DFT results

Compound	Space group	Case	Method	Atomic volume [A^3/atom]
ordered GaP0.5As0.5	P3m1	(0001) biaxial strain, ε = +0.8%	MACE-MPA-0+D3(BJ) (machine-learned potential)	21.9